## Zr6AgZn5 [Immm, no. 71]
r2SCAN meta-GGA results
resistivity times mean free path along worst axis: 27.5 ×10⁻¹⁶ Ω m²

## Sc2Fe5C4 [Fmmm]
r2SCAN meta-GGA results
resistivity times mean free path along worst axis: 17.4 ×10⁻¹⁶ Ω m²
spin polarisation of current: -2 %

## Zr2Rh3Si4 [Cmce, no. 64]
r2SCAN meta-GGA results
resistivity times mean free path along worst axis: 28.4 ×10⁻¹⁶ Ω m²

## AuAs3Te4 [I4/mmm, no. 139]
r²SCAN+rVV10 results
resistivity times mean free path along worst axis: 12.9 ×10⁻¹⁶ Ω m²

## ScPdB4 [Pbam]
r2SCAN meta-GGA results
resistivity times mean free path along worst axis: 33.9 ×10⁻¹⁶ Ω m²

## Ta5Mo [P2/m]
r2SCAN meta-GGA results
resistivity times mean free path along worst axis: 7.44 ×10⁻¹⁶ Ω m²

## TiTa6Nb5 [Immm, no. 71]
r2SCAN meta-GGA results
resistivity times mean free path along worst axis: 8.13 ×10⁻¹⁶ Ω m²

## Ni9In2Sn [P4/mmm, no. 123]
r2SCAN meta-GGA results
resistivity times mean free path along worst axis: 15.9 ×10⁻¹⁶ Ω m²
spin polarisation of current: 16 %